Computed values

a shorted capacitor of polar (Pca21) Hf0.5Zr0.5O2 (001) between Ti-ended TiN(111) electrodes, 8 cation planes thick, ordered alloy, rock-salt TiN strained to fit the film, single domain, polarization counted from cubic fluorite, with Al in place of all the outermost cations and 1/2 O removed for each outermost cation at its top interface, polarized toward the top interface | RPBE on r2SCAN+rVV10 geometries (remark: not checked against measurements; an interface reacted; the reference film became distorted at an interface) | n-type Schottky barrier shift at the top interface with respect to the stoichiometric case: 0.19 eV